Calculated properties

Q: What does ωB97M-V/SMD//B3LYP-D4 give for the aqueous cleavage of the Si-O bond of Si(OH)2-O in the ring Si(OH)2O(Si(OH)2O)2 (a cluster model of strained SiO2) by F⁻ (3 further explicit waters, etchant at 1 mol/L, associative path) (remark: this method missed its lab check)?
A: The electronic energy of the reactant complex relative to the isolated reactants is -96.2 kJ/mol, the electronic energy ΔE of the first TS (formation of the silicon-fluorine bond) with the isolated reactants as zero is -69.6 kJ/mol, the electronic energy of the intermediate (IM, adduct) relative to the separated-reactant asymptote is -94.2 kJ/mol, the TS2 electronic energy (Si-O bond breaks, vs. free reactants) is -54.3 kJ/mol and the electronic energy of the product complex relative to the isolated reactants is -72.5 kJ/mol.

Task: estimate the ωB97M-V/SMD//B3LYP-D4 result for the aqueous oxidation of the Si-Si bond of Si(OH)-Si at a corner of a ten-atom cage cut from silicon and capped with H, as on a (111) face (a cluster model of silicon) by H2O2 (3 further explicit waters, etchant at 1 mol/L, multistep oxidation) (remark: this method missed its lab check).
Answer: electronic energy of the reactant complex relative to the isolated reactants -38.3 kJ/mol, Eel(TS1) − Eel(separated reactants) for Si–O bond formation with H transfer 24.6 kJ/mol, electronic energy of the first intermediate (adduct) relative to the separated reactants 22.3 kJ/mol, electronic energy of the hydrogen-transfer transition state (TS2) referenced to the infinitely separated reactants 37.6 kJ/mol, ΔEel(separated reactants → adduct IM2) 19.4 kJ/mol and electronic energy of the third transition state relative to the separated reactants (Si-O forms, Si-Si breaks, O-O breaks and 2 H transfers) 33.1 kJ/mol

Q: What does ωB97M-V/SMD//B3LYP-D4 give for the reaction of the F⁻ anion with Si(GeH3)2(OH)–GeH3 (model compound for SiGe) that cleaves the Si–Ge linkage in water (3 further explicit waters, etchant at 1 mol/L, associative path) (remark: this method missed its lab check)?
A: The electronic energy of the reactant complex relative to the isolated reactants is -49.8 kJ/mol, the electronic energy ΔE of the first TS (formation of the silicon-fluorine bond) with the isolated reactants as zero is -29.6 kJ/mol, the electronic energy of the first intermediate (adduct) relative to the separated reactants is -40.9 kJ/mol, the electronic energy of the second intermediate (bond cleaved, new group on the central atom) relative to the separated reactants is -35.8 kJ/mol, the relative electronic energy of TS3 (H transfer, separated reactants set to zero) is -10.9 kJ/mol and the electronic energy of the product complex relative to the isolated reactants is -103.7 kJ/mol.

Q: What does ωB97M-V/SMD//B3LYP-D4 give for the reaction of the F⁻ anion with SiH2(OH)–Ge(GeH3)3 (model compound for SiGe) that cleaves the Si–Ge linkage in water (3 further explicit waters, etchant at 1 mol/L, associative path) (remark: this method missed its lab check)?
A: The electronic energy of the reactant complex relative to the isolated reactants is -48.6 kJ/mol, the electronic energy ΔE of the first TS (formation of the silicon-fluorine bond) with the isolated reactants as zero is -22.1 kJ/mol, the electronic energy of the first intermediate (adduct) relative to the separated reactants is -57.2 kJ/mol, the TS2 electronic energy (Si-Ge bond breaks, vs. free reactants) is -51.2 kJ/mol, the electronic energy of the second intermediate (bond cleaved, new group on the central atom) relative to the separated reactants is -74.9 kJ/mol and the relative electronic energy of TS3 (H transfer, separated reactants set to zero) is -36.2 kJ/mol.

Q: What does ωB97M-V/SMD//B3LYP-D4 give for SiF3–CH3 + OH⁻(aq) (Si–C cleavage, low-k SiCOH cluster model) (3 further explicit waters, etchant at 1 mol/L, associative path) (remark: this method missed its lab check)?
A: The electronic energy of the reactant complex relative to the isolated reactants is -18.4 kJ/mol, the Eel(TS1) − Eel(separated reactants) for Si–O bond formation with H transfer is -16.1 kJ/mol, the electronic energy of the intermediate (IM, adduct) relative to the separated-reactant asymptote is -120.6 kJ/mol, the electronic energy of the second transition state relative to the separated reactants (Si-O forms, Si-C breaks and H transfer) is 23.3 kJ/mol and the electronic energy of the product complex relative to the isolated reactants is -218.8 kJ/mol.

Q: What does ωB97M-V/SMD//B3LYP-D4 give for the aqueous oxidation of the Si-Ge bond of SiH-Ge at a corner of a ten-atom cage cut from silicon and capped with H, as on a (111) face, with Si elsewhere (a cluster model of SiGe) by H2O2 (3 further explicit waters, etchant at 1 mol/L, multistep oxidation) (remark: this method missed its lab check)?
A: The electronic energy of the reactant complex relative to the isolated reactants is -22.4 kJ/mol, the electronic energy of TS1 (Si–O bond formation and 2 H transfers) relative to the separated reactants is 47.1 kJ/mol, the electronic energy of the intermediate (IM, adduct) relative to the separated-reactant asymptote is 44.5 kJ/mol, the electronic energy of the second transition state relative to the separated reactants (Ge-O forms, Si-Ge breaks, O-O breaks and H transfer) is 88.1 kJ/mol and the electronic energy of the product complex relative to the isolated reactants is -432.0 kJ/mol.

Task: estimate the ωB97M-V/SMD//B3LYP-D4 result for aqueous Si-C scission with HF2⁻ as the etching species (Si(NH2)3-CH2SiH3 cluster for SiCN) (3 further explicit waters, etchant at 1 mol/L, associative path) (remark: this method missed its lab check).
Answer: electronic energy of the reactant complex relative to the isolated reactants -53.3 kJ/mol, electronic energy ΔE of the first TS (formation of the silicon-fluorine bond) with the isolated reactants as zero -42.4 kJ/mol, electronic energy of the first intermediate (adduct) relative to the separated reactants -105.9 kJ/mol, electronic energy of the second transition state relative to the separated reactants (Si-O forms and H transfer) -22.5 kJ/mol, ΔEel(separated reactants → adduct IM2) -106.4 kJ/mol and electronic energy of the third transition state (Si–C bond breaking with hydrogen transfer) with respect to the isolated reactants 14.4 kJ/mol

Task: estimate the ωB97M-V/SMD//B3LYP-D4 result for the aqueous cleavage of the Si-O bond of SiF3-OAs(OH)2 (a cluster model of arsenic-doped oxide) by HF with H3O⁺ (3 further explicit waters, etchant at 1 mol/L, its parts already together, associative path) (remark: this method missed its lab check).
Answer: electronic energy of the reactant complex relative to the isolated reactants -43.9 kJ/mol, Eel(TS1) − Eel(separated reactants) for Si–F bond formation with H transfer -38.6 kJ/mol, electronic energy of the first intermediate (adduct) relative to the separated reactants -77.3 kJ/mol, electronic energy of the second transition state (2 hydrogen transfers) with respect to the isolated reactants -46.9 kJ/mol, ΔEel(separated reactants → adduct IM2) -62.8 kJ/mol and electronic energy of the third transition state (formation of the Si–O bond) with respect to the isolated reactants -56.0 kJ/mol